First-principles data

Within r²SCAN, FeAl2B2 (P4/mbm) is found to have a square root of the c-axis mean-square displacement (MSD) of Fe at 298 K of 0.068 Å, a root-mean-square displacement of iron perpendicular to the c axis at 298 K of 0.052 Å, a square root of the c-axis mean-square displacement (MSD) of Al at 298 K of 0.066 Å, a root-mean-square displacement of aluminum perpendicular to the c axis at 298 K of 0.062 Å, a square root of the c-axis mean-square displacement (MSD) of B at 298 K of 0.064 Å and a root-mean-square displacement of boron perpendicular to the c axis at 298 K of 0.065 Å. PtCrSbO6 (P42nm) was studied in r²SCAN+U, where its square root of the c-axis mean-square displacement (MSD) of O at 298 K equals 0.058 Å and its root-mean-square displacement of oxygen perpendicular to the c axis at 298 K equals 0.079 Å. Sr3ZnCoO6 (C2/c) was studied in r²SCAN+U, where its r.m.s. amplitude of vibration of strontium parallel to the a axis at 298 K equals 0.075 Å, its root mean square displacement (RMSD) of Sr along the crystallographic b axis at 298 K equals 0.073 Å, its square root of the c-axis mean-square displacement (MSD) of Sr at 298 K equals 0.075 Å, its r.m.s. amplitude of vibration of zinc parallel to the a axis at 298 K equals 0.073 Å, its root mean square displacement (RMSD) of Zn along the crystallographic b axis at 298 K equals 0.092 Å and its square root of the c-axis mean-square displacement (MSD) of Zn at 298 K equals 0.088 Å. Within r²SCAN+rVV10, ordered Rb0.75K0.25TlCl2 (R-3m) is found to have a square root of the c-axis mean-square displacement (MSD) of Cl at 298 K of 0.183 Å and a root-mean-square displacement of chlorine perpendicular to the c axis at 298 K of 0.189 Å. Within r²SCAN, Lu2ZrO5 (Cmcm) is found to have a r.m.s. amplitude of vibration of lutetium parallel to the a axis at 298 K of 0.063 Å, a root mean square displacement (RMSD) of Lu along the crystallographic b axis at 298 K of 0.060 Å, a square root of the c-axis mean-square displacement (MSD) of Lu at 298 K of 0.064 Å, a r.m.s. amplitude of vibration of zirconium parallel to the a axis at 298 K of 0.066 Å, a root mean square displacement (RMSD) of Zr along the crystallographic b axis at 298 K of 0.062 Å and a square root of the c-axis mean-square displacement (MSD) of Zr at 298 K of 0.055 Å. GaZr4N3 (P63/mmc) was studied in r²SCAN, where its square root of the c-axis mean-square displacement (MSD) of Ga at 298 K equals 0.059 Å, its root-mean-square displacement of gallium perpendicular to the c axis at 298 K equals 0.112 Å, its square root of the c-axis mean-square displacement (MSD) of Zr at 298 K equals 0.055 Å, its root-mean-square displacement of zirconium perpendicular to the c axis at 298 K equals 0.055 Å, its square root of the c-axis mean-square displacement (MSD) of N at 298 K equals 0.065 Å and its root-mean-square displacement of nitrogen perpendicular to the c axis at 298 K equals 0.062 Å. Within r²SCAN+U, BiNi2FeO6 (R3) is found to have a square root of the c-axis mean-square displacement (MSD) of Bi at 298 K of 0.060 Å, a root-mean-square displacement of bismuth perpendicular to the c axis at 298 K of 0.056 Å, a square root of the c-axis mean-square displacement (MSD) of Ni at 298 K of 0.069 Å, a root-mean-square displacement of nickel perpendicular to the c axis at 298 K of 0.064 Å, a square root of the c-axis mean-square displacement (MSD) of Fe at 298 K of 0.068 Å and a root-mean-square displacement of iron perpendicular to the c axis at 298 K of 0.065 Å. Fe2(C2O4)(HPO4)2·2H2O (P-1) was studied in r²SCAN+U+rVV10, where its r.m.s. amplitude of vibration of oxygen parallel to the a axis at 298 K equals 0.119 Å, its root mean square displacement (RMSD) of O along the crystallographic b axis at 298 K equals 0.115 Å and its square root of the c-axis mean-square displacement (MSD) of O at 298 K equals 0.113 Å. Cs2UO2Br4 (P21/c) was studied in r²SCAN+rVV10, where its r.m.s. amplitude of vibration of cesium parallel to the a axis at 298 K equals 0.179 Å, its root mean square displacement (RMSD) of Cs along the crystallographic b axis at 298 K equals 0.187 Å, its square root of the c-axis mean-square displacement (MSD) of Cs at 298 K equals 0.164 Å, its r.m.s. amplitude of vibration of uranium parallel to the a axis at 298 K equals 0.146 Å, its root mean square displacement (RMSD) of U along the crystallographic b axis at 298 K equals 0.149 Å and its square root of the c-axis mean-square displacement (MSD) of U at 298 K equals 0.133 Å. MnPtAsO6 (C2/c) was studied in r²SCAN+U, where its r.m.s. amplitude of vibration of manganese parallel to the a axis at 298 K equals 0.067 Å, its root mean square displacement (RMSD) of Mn along the crystallographic b axis at 298 K equals 0.058 Å, its square root of the c-axis mean-square displacement (MSD) of Mn at 298 K equals 0.069 Å, its r.m.s. amplitude of vibration of platinum parallel to the a axis at 298 K equals 0.046 Å, its root mean square displacement (RMSD) of Pt along the crystallographic b axis at 298 K equals 0.047 Å and its square root of the c-axis mean-square displacement (MSD) of Pt at 298 K equals 0.063 Å. Sr2Ca3Sb4 (P21/c) was studied in r²SCAN+rVV10, where its r.m.s. amplitude of vibration of antimony parallel to the a axis at 298 K equals 0.114 Å, its root mean square displacement (RMSD) of Sb along the crystallographic b axis at 298 K equals 0.104 Å and its square root of the c-axis mean-square displacement (MSD) of Sb at 298 K equals 0.104 Å. Within r²SCAN+rVV10, Ba3AlAs3 (Cmce) is found to have a r.m.s. amplitude of vibration of barium parallel to the a axis at 298 K of 0.117 Å, a root mean square displacement (RMSD) of Ba along the crystallographic b axis at 298 K of 0.117 Å, a square root of the c-axis mean-square displacement (MSD) of Ba at 298 K of 0.111 Å, a r.m.s. amplitude of vibration of aluminum parallel to the a axis at 298 K of 0.102 Å, a root mean square displacement (RMSD) of Al along the crystallographic b axis at 298 K of 0.101 Å and a square root of the c-axis mean-square displacement (MSD) of Al at 298 K of 0.104 Å. Within r²SCAN+U, ZnMnCr2F8 (C2/m) is found to have a r.m.s. amplitude of vibration of chromium parallel to the a axis at 298 K of 0.100 Å, a root mean square displacement (RMSD) of Cr along the crystallographic b axis at 298 K of 0.086 Å, a square root of the c-axis mean-square displacement (MSD) of Cr at 298 K of 0.086 Å, a r.m.s. amplitude of vibration of fluorine parallel to the a axis at 298 K of 0.127 Å, a root mean square displacement (RMSD) of F along the crystallographic b axis at 298 K of 0.130 Å and a square root of the c-axis mean-square displacement (MSD) of F at 298 K of 0.109 Å. Al2O3 (C2/m) was studied in r²SCAN, where its r.m.s. amplitude of vibration of aluminum parallel to the a axis at 298 K equals 0.056 Å, its root mean square displacement (RMSD) of Al along the crystallographic b axis at 298 K equals 0.055 Å, its square root of the c-axis mean-square displacement (MSD) of Al at 298 K equals 0.058 Å, its r.m.s. amplitude of vibration of oxygen parallel to the a axis at 298 K equals 0.061 Å, its root mean square displacement (RMSD) of O along the crystallographic b axis at 298 K equals 0.061 Å and its square root of the c-axis mean-square displacement (MSD) of O at 298 K equals 0.062 Å. Na3WO4Cl (P4/nmm) was studied in r²SCAN, where its square root of the c-axis mean-square displacement (MSD) of Na at 298 K equals 0.128 Å, its root-mean-square displacement of sodium perpendicular to the c axis at 298 K equals 0.123 Å, its square root of the c-axis mean-square displacement (MSD) of W at 298 K equals 0.095 Å, its root-mean-square displacement of tungsten perpendicular to the c axis at 298 K equals 0.087 Å, its square root of the c-axis mean-square displacement (MSD) of O at 298 K equals 0.128 Å and its root-mean-square displacement of oxygen perpendicular to the c axis at 298 K equals 0.123 Å. Within r²SCAN, La2(HPO3)3·2H2O (P-1) is found to have a r.m.s. amplitude of vibration of phosphorus parallel to the a axis at 298 K of 0.098 Å, a root mean square displacement (RMSD) of P along the crystallographic b axis at 298 K of 0.097 Å, a square root of the c-axis mean-square displacement (MSD) of P at 298 K of 0.096 Å, a r.m.s. amplitude of vibration of oxygen parallel to the a axis at 298 K of 0.137 Å, a root mean square displacement (RMSD) of O along the crystallographic b axis at 298 K of 0.131 Å and a square root of the c-axis mean-square displacement (MSD) of O at 298 K of 0.138 Å.